the surface reaction Al(CH₃CH(CH₂)CH₃)3F(ads) → Al(CH₃CH(CH₂)CH₃)3(ads) + F(ads) on Al₃Ti(110) with Al termination was studied in harmonic transition-state theory on optB88-vdW//rev-vdW-DF2 (remark: the same calculation in rev-vdW-DF2 missed its lab check on barriers; only an estimate, as no saddle converged), where its log₁₀ of the forward rate constant kf (s⁻¹) at 200 °C equals 4.8, its log₁₀ of the forward rate constant kf (s⁻¹) at 300 °C equals 6.3, its log₁₀ of the forward rate constant kf (s⁻¹) at 400 °C equals 7.4 and its log10 of the reverse rate constant in s⁻¹ at 300 °C, per site at unit coverages equals 12.5.
Within r2SCAN+rVV10, graphene with an adsorbed Ir_2 cluster (lowest-lying isomer found, unreacted with the support) (remark: this method missed its lab check) is found to have a per-atom dissociation energy of the supported cluster into isolated adatoms of 1.59 eV, a reaction energy for cluster(N) → cluster(N−1) + isolated adatom, all adsorbed of 3.18 eV, an E_f/atom, referenced to the bulk metal of 4.81 eV and a mean adsorption energy per atom relative to free atoms (positive = exothermic) of 2.77 eV.
gaseous ReCl3 (name: rhenium trichloride) was studied in ωB97M-V//ωB97X-D3(BJ) (remark: not checked against measurements; a ground state's spin is unsure; the ion may have a lower form), where its EA_ad equals 2.51 eV and its VDE of the anion equals 3.09 eV.
Within RPBE//r2SCAN+rVV10, the reaction N(g) → N(surface) on bare Mo(100) following nitrogen adsorption, 7.6 × 10¹⁴ cm⁻² N added (simulation cell with a 0.79 nm² cross-section parallel to the surface) (remark: r2SCAN+rVV10 missed its lab check; r2SCAN+rVV10's magnetism here may be an artefact) is found to have a mean energy change of the reaction on going from zero to this coverage of -6.68 eV.
Si-Si bond breaking in Si(GeH₃)₂(OH)-SiH₃ (cluster model of SiGe, etchant: HF, solvent: water) (microsolvated by 3 extra waters, 1 mol/L etchant, associative route) was studied in B3LYP-D4/C-PCM (remark: this method missed its lab check), where its Gibbs energy change at 25 °C on going from the structure at the foot of the ωB97M-V barrier to the one at its top equals 112.6 kJ mol⁻¹.
Within transition-state theory with Eckart tunneling on PW6B95-D3(BJ)//ωB97X-D3(BJ), the gas-phase reaction HfCl4 + Si(OH)(CH3)(OSiH3)2 → Hf(OSi(CH3)(OSiH3)2)Cl3 + HCl (second reactant: a molecular model of a silanol beside a methyl; surface modeled: a low-k organosilicate) (remark: not checked against measurements; another of the model's groups binds in the highest saddle, which may lie too low; overstated, as the saddle lies below the reactants) is found to have a base-10 logarithm of the limiting high-pressure rate constant k∞ in cm³ molecule⁻¹ s⁻¹ at 100 °C of -12.8, a base-10 logarithm of the limiting high-pressure rate constant k∞ in cm³ molecule⁻¹ s⁻¹ at 200 °C of -13.6, a base-10 logarithm of the limiting high-pressure rate constant k∞ in cm³ molecule⁻¹ s⁻¹ at 300 °C of -14.1 and a base-10 logarithm of the limiting high-pressure rate constant k∞ in cm³ molecule⁻¹ s⁻¹ at 400 °C of -14.4.
MoO2Cl2 adsorbed on a full inhibitor layer of (3-aminopropyl)triethoxysilane (bound by APTES + H* → SiC7H18NO2* + C2H6O; 1.4 per nm²) on amorphous SiO₂ with 4.1×10¹⁴ OH/cm² (cell footprint 1.45 nm²) was studied in ωB97M-V//r2SCAN+rVV10 (remark: not checked against measurements; one patch of a glass that a learned potential made; the slab has a lower form), where its adsorption energy for molecular (undissociated) adsorption, negative if favourable equals -1.02 eV.
Within RPBE//rev-vdW-DF2, MoOCl₃ on the Mo/Si-terminated (110) surface of tetragonal MoSi₂ (remark: the same calculation in rev-vdW-DF2 missed its lab check) is found to have a binding energy to the surface (negative if bound) of -2.73 eV and an E_f (vs. Mo(s), HCl(g), H₂O(g), H₂(g)) of -3.37 eV.
An O atom (bonded to 2 Ga; to 3 Ga without the defect; 3.15 Å from the defect) at an O vacancy (charge +2; the missing O was bonded to 1 Ga and 2 Zn; nearest metals Ga at 2.5 Å, Zn at 2.8 Å, Zn at 2.9 Å, In at 3.0 Å and Ga at 3.7 Å) in amorphous InGaZnO4 of low density (4.75 g/cm³) was studied in HSE06 on r2SCAN geometries (remark: such values missed their lab check; a learned potential made the glass), where its ¹⁷O quadrupolar coupling constant C_Q equals -6.93 MHz.
The vacancy-vacancy pair (V_O–V_O) in HZO in Pc (alloy with ordered site occupancies, energetically preferred defect structure taken separately for each charge) was studied in HSE (remark: not checked against measurements), where its relaxation volume for q = +2, EF at the VBM equals -2.1 Å3, its relaxation volume in charge state +2 with the Fermi level at the conduction band minimum equals 1.4 Å3, its formation energy shift per percent of tensile biaxial (001) strain, q = +2, at EF = EV equals 52 meV/% and its rate of change of formation energy with axial tensile strain, stress applied along [100] only, charge +2, electron chemical potential at the valence band maximum equals 5 meV/%.
Within RPBE//rev-vdW-DF2, the surface reaction CH₃CH_ads → CH₃_ads + CH_ads over Ir(111) is found to have an ETS − EIS, with the adsorbed reactant as initial state of 0.97 eV.
Within scalar-relativistic r2SCAN, a pair of neutral Pd and W atoms in vacuum (projectile: Pd, target: W at rest, energy: lab frame, scattering: classical, potential: repulsive part, state: lowest found) (remark: not checked against measurements) is found to have a nuclear contribution to the stopping cross section at 158 eV of 359 eV Å², a nuclear contribution to the stopping cross section at 474 eV of 725 eV Å², a nuclear contribution to the stopping cross section at 1579 eV of 1440 eV Å² and a nuclear contribution to the stopping cross section at 4737 eV of 2460 eV Å².
Within optB88-vdW//rev-vdW-DF2, the reaction Co(acac)* → Co(CH3C(O)CHC(CH2)O)* + H* on Co(0001) (acac: acetylacetonate) (remark: the same calculation in rev-vdW-DF2 missed its lab check) is found to have an ETS − EIS, with the adsorbed reactant as initial state of 0.45 eV.
the aqueous equilibrium [Te(OH)6] ⇌ [TeO(OH)5]⁻ + H⁺ was studied in ωB97M-V/C-PCM//B3LYP-D4 with no outer waters and a literature proton hydration energy (remark: the same calculation in ωB97M-V/SMD missed its lab check), where its pKa (25 °C) equals 8.6.
Ce-substituted Pca2₁ HfO₂, 6.25% of cation sites ((001) film, +1% biaxial strain, Hf₃₀Ce₂O₆₄ SQS cell, single domain, axis 1 = long axis, axis 3 ∥ P (fluorite reference)) was studied in DFT-LDA (remark: not checked against measurements), where its d33,eff of a clamped film along the film normal equals -4.89 pm/V.
Within r²SCAN, a recoiling N atom in AlN in P63mc (wurtzite structure, bonded to 4 Al, 192-atom cell at 0 K, kicked about 3° off [10-10], 59° from pointing at a bonded neighbour, on a line that passes 0.5 Å from the Al atom 3.6 Å ahead, one trajectory after a recoil of 15.7 eV) (remark: not checked against measurements) is found to have an excess potential energy ΔE_pot over the pristine lattice at the trajectory's highest-energy snapshot of 13.58 eV.
C15 LaOs2 in Fd-3m (r2SCAN structure) was studied in r2SCAN + Boltzmann transport with a constant mean free path (remark: this method missed its lab check), where its weak-field ordinary Hall coefficient at 295 K equals 2.46 ×10⁻¹⁰ m³/C.
RuO4 adsorbed on a full inhibitor layer of butanethiol (bound by BuSH → C4H9S* + ½ H2; 6.1 per nm²) on clean copper (111) surface (cell footprint 1.48 nm²) was studied in transition-state theory on rev-vdW-DF2//r2SCAN+rVV10 (remark: not checked against measurements; the adsorbed precursor is ionized, so this holds only at about one per cell; with estimated vibrations), where its Arrhenius activation energy for molecular desorption (250 °C) equals 0.69 eV, its log10 of the rate coefficient for molecular desorption in s⁻¹ at 150 °C equals 7.2, its log10 of the rate coefficient for molecular desorption in s⁻¹ at 250 °C equals 8.8 and its log10 of the rate coefficient for molecular desorption in s⁻¹ at 350 °C equals 9.8.
Within scalar-relativistic MP2, a pair of neutral Al and Sr atoms in vacuum (lowest potential curve found, separated-atom asymptote set to zero) (remark: not checked against measurements) is found to have a potential energy of interaction with the atoms 0.25 Å apart of 5795.2 eV, a potential energy of interaction with the atoms 0.3 Å apart of 3774.6 eV, a potential energy of interaction with the atoms 0.35 Å apart of 2582.6 eV, a potential energy of interaction with the atoms 0.4 Å apart of 1848.6 eV, a potential energy of interaction with the atoms 0.45 Å apart of 1370.6 eV and a potential energy of interaction with the atoms 0.5 Å apart of 1030.0 eV.
An N atom (bonded to 2 C and Si, and to Ti of the surface) of intact adsorbed SiMe3(NMe2) on bare C54-TiSi2(001) (coverage 0.64 per nm²) was studied in r2SCAN ΔSCF on r2SCAN+rVV10 geometries (remark: its lab check passed, but had no case like this; the thin slab distorts; the surface is metastable, as it has a lower form; a bond of the surface opens), where its EB(N 1s) (EF = 0, calibrated to one experimental line) equals 399.90 eV.
Within HSE06-D3(BJ)//r2SCAN+rVV10, the etch step (*Ge)2(*GeH)GeH + F(g) → (*Ge)2(*GeH)Ge• + HF(g) (F• taking H) on Ge(100)-(2×1), with one H on each dimer atom (1.28 nm² cell) (remark: this method missed its lab check on barriers; a lower path may exist; no saddle was found; semilocal DFT tends to lower or remove radicals' barriers) is found to have an overall activation energy (maximum energy rise from any state to any later state, desorption included) of 0.15 eV.
Within ωB97M-V//ωB97X-D3(BJ), the pre-reactive complex in the gas-phase reaction of MoO₂Br₂ with Si(OSiH₃)₃ to give MoO₂Br and SiBr(OSiH₃)₃ (doublet; second reactant: a molecular model of an E′ centre, which is a threefold Si with an unpaired electron; surface modeled: silica) (remark: not checked against measurements) is found to have a ΔH_298 with respect to the isolated reactants of -31.1 kJ mol⁻¹.
The model's 5 Zn atoms bonded to five O in the amorphous InGaZnO4 in a stack of a-HfO₂/a-InGaZnO₄ stack was studied in PBEsol on HSE06 geometries (remark: atoms' shifts narrowly missed their lab check; one small model of the interface), where its mean initial-state ΔBE(Zn 2p) relative to the a-InGaZnO₄ interior average equals -0.26 eV, its lowest initial-state shift ΔEB of the Zn 2p level relative to its mean in the interior of the amorphous InGaZnO₄ equals -0.48 eV and its maximum initial-state Zn 2p binding energy minus the corresponding average inside the amorphous InGaZnO₄ equals 0.07 eV.
Within transition-state theory on rev-vdW-DF2//r2SCAN+rVV10, the ligand transfer F* + BCl3 → Cl* + BFCl2, which hands Cl to the added Hf atom (originally bonded to 6 F) on HfF₄(100) slab with one more HfF₄ unit (simulation cell with a 1.52 nm² cross-section parallel to the surface) (remark: r2SCAN+rVV10 missed its lab check on barriers; a higher saddle may lie on the way) is found to have a log10 of the reaction rate per free site (s⁻¹) from the gas at 1 Torr and 150 °C of 2.4, a log10 of the reaction rate per free site (s⁻¹) from the gas at 1 Torr and 250 °C of 2.1, a log10 of the reaction rate per free site (s⁻¹) from the gas at 1 Torr and 350 °C of 1.9, a log10 of the first-order rate constant in s⁻¹ for reaction of the adsorbed reactant at 150 °C of 9.9, a log10 of the first-order rate constant in s⁻¹ for reaction of the adsorbed reactant at 250 °C of 10.7 and a log10 of the first-order rate constant in s⁻¹ for reaction of the adsorbed reactant at 350 °C of 11.3.